{"compound": "Sm6OsO12", "space_group": "R-3", "method": "Meep, on r²SCAN with the gap of HSE06", "WGP ER (λ = 365 nm) [dB]": 4.3, "optical transmission through the wire-grid polarizer (WGP) at 365 nm [%]": 86}
{"compound": "Cu₂GeTe₂S", "space_group": "Imm2", "method": "Meep, on r²SCAN+rVV10", "WGP ER (λ = 365 nm) [dB]": 22.0, "optical transmission through the wire-grid polarizer (WGP) at 365 nm [%]": 69}